When an O atom (bonded to 1 In, 1 Ga and 2 Zn; 3.89 Å from the defect) at interstitial H (charge -1; as H on metal; nearest metals Ga at 1.6 Å, Zn at 1.8 Å, Zn at 2.9 Å, Zn at 3.2 Å and Zn at 3.3 Å) in amorphous InGaZnO$_4$ is calculated with LAK on r2SCAN geometries (remark: such values missed their lab check; a learned potential made the glass; the structure isn't a minimum in HSE06; usually not the lowest form at this charge), the electric quadrupole coupling constant C_Q of the O-17 nucleus is -1.47 MHz. When an O atom (bonded to 1 In, 1 Ga and 2 Zn; 3.79 Å from the defect) at interstitial H (charge +1; as a hydroxyl; nearest metals Ga at 2.5 Å, In at 2.5 Å, In at 2.6 Å, Ga at 2.7 Å and In at 2.8 Å) in a-InGaZnO (In:Ga:Zn = 4:2:3) is calculated with LAK on r2SCAN geometries (remark: such values missed their lab check; a learned potential made the glass), the electric quadrupole coupling constant C_Q of the O-17 nucleus is 2.71 MHz. We ran DFT-r2SCAN on an O atom (bonded to 1 In and 2 Ga; 2.67 Å from the defect) at interstitial H (charge +1; as a hydroxyl; nearest metals Ga at 2.5 Å, Ga at 2.6 Å, In at 2.9 Å, In at 3.3 Å and Zn at 3.5 Å) in a-InGaZnO (In:Ga:Zn = 1:3:2) (remark: such values missed their lab check; a learned potential made the glass) and found that its electric quadrupole coupling constant C_Q of the O-17 nucleus is 4.02 MHz and its asymmetry parameter of the nuclear quadrupole interaction is 0.56. When an O atom (bonded to 2 In and 1 Ga; 2.30 Å from the defect) at an O vacancy (charge +2; the missing O was bonded to 2 In and 1 Ga; nearest metals In at 2.3 Å, Ga at 2.4 Å, In at 2.4 Å, In at 2.7 Å and Ga at 3.5 Å) in a-InGaZnO (In:Ga:Zn = 2:1:1) is calculated with LAK on r2SCAN geometries (remark: such values missed their lab check; a learned potential made the glass; includes a lasting rearrangement of the glass), the electric quadrupole coupling constant C_Q of the O-17 nucleus is 4.57 MHz.